Simulation summary

Calculations on potassium hydride in #225 with r2SCAN yield a formation enthalpy of -0.3 eV/atom. In experiments on it, the formation enthalpy is -57.7 kJ/mol (fcc).
With r2SCAN, we obtain for NiPb2 in #136 a formation enthalpy of 0.1 eV/atom.
Calculations on Al2NiTb in #63 with PBEsol yield a formation enthalpy of -0.6 eV/atom.
With r2SCAN, we obtain for CaS4Sn3 in #166 a formation enthalpy of -0.9 eV/atom.
With r2SCAN+rVV10, we obtain for Ag2Ti2O2(AsO4)(PO4) in Pna21 a formation enthalpy of -2.2 eV/atom.
Calculations on Os2TiAl in Fm-3m with PBEsol yield a formation enthalpy of -0.6 eV/atom.
With r2SCAN+U, we obtain for W5MoO12 in P212121 a formation enthalpy of -1.9 eV/atom.
With r2SCAN+rVV10, we obtain for BiCa6ClF10S2 in #107 a formation enthalpy of -3.6 eV/atom.
With r2SCAN, we obtain for Cu3Gd2Mn2Ni5 in #63 a formation enthalpy of -0.3 eV/atom.
Calculations on ClH3INSn in #2 with rev-vdW-DF2 yield a formation enthalpy of -0.6 eV/atom.
Calculations on tungsten(III) chloride in #189 with HSE06+D3 yield a formation enthalpy of -0.9 eV/atom.
With r2SCAN, we obtain for open-framework Si (Si24) in Cmcm a formation enthalpy of 0.0 eV/atom.